Simulation summary

We ran r2SCAN meta-GGA on a substitutional In atom neighboring a single vacancy in Si (silicon) (ground-state configuration in each charge state) (remark: the spin is unsure) and found that its trap level E$_{t}$ − E$_{v}$ (-/0) is 0.44 eV, its pressure coefficient of ε(0/-1) − E$_{V}$ is 0 meV/GPa and its shift per unit pressure of the (0/-1) trap depth measured from the conduction band edge, E$_{C}$ − E$_{T}$ is -18 meV/GPa.
When interstitial O in amorphous In-Ga-Zn-O with an In:Ga:Zn atomic ratio of 3:1:1 (at a site where it rests at charge 0 as a peroxide ion, with O bonded to Zn at 1.96 Å, In at 2.22 Å, In at 2.26 Å, and O bonded to Ga at 2.03 Å, Zn at 2.05 Å, In at 2.59 Å, Fermi level at the conduction band minimum, against ½O2) is calculated with HISS (remark: a learned potential made the glass; not checked against measurements, and a related check on crystals missed; one site in one model), the formation energy in charge state 0 is 0.80 eV and the formation energy in charge state -2 is -1.84 eV.
We ran HSE06 hybrid DFT on a germanium dangling bond back-bonded to three oxygen atoms near the interface of GeO$_{2}$ with Ge(001) (3.6 angstroms inside the GeO$_{2}$ (amorphous) from interface 2) (remark: one site in one model; this method missed its lab check) and found that its isotropic part of the 73Ge hyperfine tensor at the atom with the largest spin, charge state 0 is -560.3 MHz.
When Ir$_{2}$LaSi$_{2}$ (I4/mmm, tetragonal) (r2SCAN-optimized geometry) is calculated with r2SCAN + Boltzmann transport with a constant mean free path (remark: not checked against measurements), the transverse orbital magnetoresistance Δρ/ρ at Bλ = 100 T nm (averaged over three axes) is 0.38 %, the transverse orbital magnetoresistance Δρ/ρ at Bλ = 1000 T nm (averaged over three axes) is 17 %, the orbital magnetoresistance with field parallel to current (average of three axes, B times mean free path = 100 T nm) is 0.19 % and the orbital magnetoresistance with field parallel to current (average of three axes, B times mean free path = 1000 T nm) is 12 %.